Computed values

crystal, symmetry, case, theory, "nearest-neighbour V–P distance, charge state +1 [Å]", off-center displacement of V (charge state +1) [Å], "nearest-neighbour V–P distance, charge state 0 [Å]", off-center displacement of V (charge state 0) [Å], "nearest-neighbour V–P distance, charge state -1 [Å]", off-center displacement of V (charge state -1) [Å]
ordered Ga0.75Al0.25P, "P-43m, cubic", "vanadium at the Al position, ordered phase of the alloy", r2SCAN meta-GGA, 2.34, 0.02, 2.38, 0.01, 2.39, 0.14